Simulation summary

* otherwise H-covered Si(110), band of the umbrella of SiH3 bonded to Ge (2 modes per cell) at the reacting site after the step Si2H6(g) → SiH3* + SiH3* (at two bonded surface atoms (bare Ge and bare Ge)), 1.3 nm² cell: DFT (PBEsol) (remark: not checked against measurements; the product may have lower forms) surface-normal component of the infrared intensity per cell 140 km/mol
* α-cristobalite SiO2(101) with a single-silanol density of 4.9 nm⁻², band of the antisymmetric C-H stretch of CH3 bonded to N (the higher in wavenumber of 2 such; one mode per cell) at the reacting site after the step O-Hf(C5H5)(NMe2)2* → O-HfH(C5H5)(NMe2)* + MeN=CH2 (earlier: HfCp(NMe2)3 binds at O-H and loses NMe2 as HNMe2), computational cell 1.6 nm² in area: r²SCAN+rVV10 (remark: not checked against measurements; the product may have lower forms) surface-normal component of the infrared intensity per cell 9.6 km/mol